Simulation summary

Crystal & Space group & System & Functional & Remark & Result \\
\hline
Ni(C2H4)(CO)2 + CO dissociation channel of the isolated Ni(C2H4)(CO)3 molecule & - & - & B2GP-PLYP-D3(BJ)//ωB97X-D3(BJ) & not checked against measurements & energy required to break the bond at T = 0 K 1.27 eV \\
Co(iPr-amd)2 adsorbed on Co/Si-terminated CoSi2(110) & - & iPr-amd: N,N'-diisopropylacetamidinate & rev-vdW-DF2 & - & minimum adsorbate–surface Co–Si distance 2.22 Å; nearest-neighbor distance from adsorbate Co to surface Co 2.49 Å; minimum adsorbate–surface N–Co distance 2.02 Å; largest C-C bond length inside the adsorbate 1.54 Å; r_max(Co–N), adsorbate-internal bonds 2.26 Å; r_max(C–N), adsorbate-internal bonds 1.51 Å \\
amorphous Si3N4 with surface densities of 4.3 NH2 and 4.3 NH per nm² & - & reaction Mo(CO)6 → Mo(CO)5* + CO at a full inhibitor layer of hexafluoroacetylacetone (enol) (bound by Hhfac + NH2* → C5HO2F6* + NH3; 1.7 per nm²), less one molecule per cell,, 1.16 nm² surface unit cell & optB88-vdW//r2SCAN+rVV10 & not checked against measurements; its edge-sharing tetrahedra may be unusually reactive; one patch of a glass that a learned potential made; the slab has a lower form & ETS − E(separated reactants) 0.70 eV; activation energy from the adsorbed state 1.59 eV; ΔETS, inhibited minus uninhibited surface, each at its best site 0.28 eV; reaction energy before product desorption, relative to the separated reactants 0.03 eV; overall reaction energy, separated reactants to separated products 0.23 eV \\
Zn_Sn substitutional impurity in free-standing monolayer SnS with a puckered honeycomb lattice & - & - & rev-vdW-DF2 & such values missed their lab check & transition level (0/2-) above Ev 1.78 eV; transition level (0/2-) below Ec -0.28 eV; ε(0/-2) − E_vac -3.01 eV \\
bare Ru(0001) versus hydroxylated monoclinic ZrO2(-111), with 4.5 bridging OH per nm² & - & initial uptake of tricarbonyl(trimethylenemethane)ruthenium after the inhibitor (dimethylamino)trimethylsilane (100 Pa; a full layer wherever it stays), precursor partial pressure 10 Pa & transition-state theory on r2SCAN+rVV10 (no better than guessing on published processes) & this method missed its lab check on sticking probabilities; first steps on ideal surfaces, not a film's selectivity; this approach missed its lab check on selectivity; uptake on Ru(0001) is rough & log10[uptake rate on Ru(0001) / uptake rate on ZrO2] at 150 °C 32.8 \\
the aqueous cleavage of the Si-N bond of Si(NH2)(OH)2-NH2 (a cluster model of silicon nitride) by HF with H3O⁺ & - & 3 further explicit waters, etchant at 1 mol/L, its parts already together, associative path & ωB97M-V/SMD//B3LYP-D4 & this method missed its lab check; the change with temperature is unreliable; ωB97M-V's Si-N barriers are far below those from measured etch rates & ΔG‡ at 80 °C (maximum rise in G from the reactants or any prior minimum) 47.3 kJ mol⁻¹; log10 of the Eyring rate constant per bond (s⁻¹) at 80 °C and 1 M preassociated etchant 5.9 \\
the gas-phase dissociation GeCl2(OH)2⁺ → GeCl(OH)2 + Cl⁺ & - & - & ωB97M-V//ωB97X-D3(BJ) & not checked against measurements & ΔE of dissociation at 0 K 5.80 eV \\
the reaction cyclo[CCCH2CH2CCHCH2CH2]* + O* → cyclo[CCCH2CH2CCCH2CH2]* + OH* on Ir(211) & - & - & harmonic transition-state theory on optB88-vdW//rev-vdW-DF2 & the same calculation in rev-vdW-DF2 missed its lab check on barriers; a much lower path may exist & log10 of the forward rate constant in site⁻¹ s⁻¹ at 200 °C and unit coverages -9.1; log10 of the forward rate constant in site⁻¹ s⁻¹ at 300 °C and unit coverages -5.2; log10 of the forward rate constant in site⁻¹ s⁻¹ at 400 °C and unit coverages -2.5; log10(k_rev/s⁻¹) at 300 °C, per site at unit coverages -1.4 \\
4H-SiC & P63mc & Re on C's site, on the 2a site with 4 Si neighbours at a mean 1.89 Å & HSE06 hybrid DFT & spin-orbit coupling matters here, and is left out; less sure for a partly filled d or f shell; the host's gap may be too narrow & donor level (+/0) above Ev 1.77 eV; donor level (+/0) below Ec 1.37 eV; acceptor level (0/-) above Ev 2.39 eV; acceptor level (0/-) below Ec 0.75 eV \\
Ti vacancy on the Si/Ti-terminated (010) surface of FeB-type TiSi & - & unreconstructed surface & r2SCAN + transition-state theory with r2SCAN vibrations & this method missed its lab check on pure metals' adatoms; may include the magnetism of the slab's underside; uses lower magnetic states in which it wasn't relaxed; this ideal face wouldn't be stable in equilibrium & decimal logarithm of the defect diffusivity in cm²/s for surface migration across [001] at 300 °C -15.2; log10 of the surface diffusion coefficient for mass transport times layer thickness, δD_s in cm³/s, at 100 °C across [001] for the stoichiometric crystal -37.1; log10 of the surface diffusion coefficient for mass transport times layer thickness, δD_s in cm³/s, at 300 °C across [001] for the stoichiometric crystal -27.1; log10 of the surface diffusion coefficient for mass transport times layer thickness, δD_s in cm³/s, at 400 °C across [001] for the stoichiometric crystal -24.4 \\
Si- and Sn-codoped o-HfO2 (Pca2₁), Si at 3.12% and Sn at 3.12% of the cation sublattice & - & zero stress, single Hf30SiSnO64 SQS, single domain, axis 1 ∥ long axis, axis 3 ∥ P (fluorite reference) & r2SCAN meta-GGA & not checked against measurements & C44 87 GPa; C55 66 GPa; C66 112 GPa \\
gas-phase dissociation CH2NH2 → CH2=NH + H & - & parent molecule: aminomethyl radical & ωB97M-V//ωB97X-D3(BJ) & not checked against measurements & energy required to break the bond at T = 0 K 1.62 eV \\